Computed values

Within PBEsol on HSE06 geometries, a pair made of tantalum at the hafnium position and strontium at the hafnium position in ferroelectric orthorhombic hafnium dioxide (charge -2, spin 1/2, about C1 symmetry, nucleus: Sr with 8 O at 2.27 to 3.05 Å, part of the defect, 3.7 Å from the atom with the most spin) (remark: the electron may be partly the host's own) is found to have an integrated spin magnetization in the atom's Voronoi volume of 0.000 electrons.